Calculated properties

- TaWMoP3 (space group Amm2), (010) surface, 8.1 Å film: PBEsol mean distance to the nearest neighbour 2.427 Å, distance between the film's outermost nuclei 6.856 Å, shortest distance between two atoms 2.366 Å
- GaAlPSb (space group R3m): PBEsol volume 24.5 Å³ per atom
- cadmium(II) telluride (space group I-4m2), Au-for-Cd substitution (AuCd), doped at 1 in 16, biaxially strained by +0.75% in the (001) plane: PBEsol substitution energy 1.38 eV
- CdZnSe2 (space group P-4m2), neutral Zn-on-Cd antisite, 32-atom cell, from the pure elements: PW91 (remark: doubtful: it includes the strain energy of another functional's geometry) defect formation energy -0.41 eV